| formula | symmetry | case | theory | result | expt. |
|---|---|---|---|---|---|
| Na3GaS3 | P21/c | - | r2SCAN meta-GGA | binding energy of a hydrogen-like donor 65.6 meV; orbital radius of a hydrogen-like donor 12.0 Å; static permittivity that screens a point charge 9.5 | - |
| Li2BaMg2Si2 | R-3m | - | r²SCAN+rVV10 | net moment 0.0 μB/atom | - |
| Mn2Ru7 | P-3m1 | - | r2SCAN meta-GGA | shear modulus 103 GPa; Young's modulus 270 GPa | - |
| V3GaN | Cmcm | no spin | r2SCAN meta-GGA | shear modulus 87.6 GPa; Young's modulus 230 GPa | - |
| Cu2ZnSiTeSe3 | Cm | Au on Cu's site | the study of a defect (r²SCAN, against HSE06's band edges) | defect's formation energy in mid-gap, under the growth that favours it 0.88 eV | - |
| calcium pyrotantalate | P21, #4 | - | HSE06 hybrid DFT | computed least direct gap 4.94 eV; computed band gap with spin-orbit coupling 4.88 eV | - |
| Nb3GaN | Cmcm, #63 | (130) surface plane | r2SCAN meta-GGA | surface energy 1.8 J/m2 | - |
| wurtzite-stannite Cu2HgSiS4 | - | - | an optimally tuned hybrid with spin-orbit coupling | computed band gap 1.9 eV | - |
| Sc5Si6 | Cmmm, #65 | - | r2SCAN meta-GGA | mean energy of a set of vacancies 0.94 eV | - |
| Mg4TiN4 | P-1, #2 | - | HSE06 hybrid DFT | energy of the cheapest swap of two unlike atoms 1.28 eV | - |
| Ba2Ni3N2 | Aea2 | (010) surface | r2SCAN meta-GGA | work function 2.2 eV | - |
| Ba(IO3)2·H2O | C2/c, #15 | - | HSE06 hybrid DFT | computed band gap 5.2 eV | - |
| MoIn3Al8Sb12 | P1, #1 | - | HSE06 hybrid DFT | computed band gap 0.3 eV | - |
| ZnGaPS | Pmm2, #25 | - | HSE06+D3 | computed band gap 1.8 eV | - |
| baryte (barium sulfate) | - | - | r2SCAN meta-GGA | shear modulus 20 GPa; Young's modulus 54 GPa | shear modulus 23.8 GPa (barite, isotropic polycrystalline average), Young's modulus 57.8 GPa (barite, polycrystal, natural massive barite) |
| BaPt2Ga2 | P21/c, #14 | (110) surface plane | r2SCAN meta-GGA | adsorption energy of H by r2SCAN -0.36 eV; adsorption energy of S by r2SCAN -1.698 eV; adsorption energy of H less that of S by r2SCAN 1.34 eV | - |